cotunnite HfO2 (space group Pnma)
functional: rSCAN
calculated energy gap: 3.94 eV
lab value: HfO2 (monoclinic, P21/c): band gap 5.7 eV

Mg4Se3S (space group P-43m)
functional: PBEsol
lowest optical-branch frequency at the BZ center (negative for an imaginary mode): 77.06 cm-1